When a short-circuited Ru(0001)/Hf0.5Zr0.5O2(111)/Ru(0001) capacitor with a polar Pca2_1 film (6 cation planes thick, ordered alloy, hcp Ru strained to fit the film, abrupt single-domain model, polarization relative to cubic fluorite, Nb replacing the metal in the top electrode's first plane, P pointing away from the top interface) is calculated with r²SCAN+rVV10 (remark: not checked against measurements), the fraction of the bulk out-of-plane polarization retained at the center of the film is 136 %.